Computed values

Calculations on Cu5RhMoTa [#8] (2 + 2 superlattice) with r2SCAN yield a mean interatomic distance between molybdenum and its 12 nearest neighbouring atoms of 2.657 Å and a mean interatomic distance between tantalum and its 12 nearest neighbouring atoms of 2.668 Å.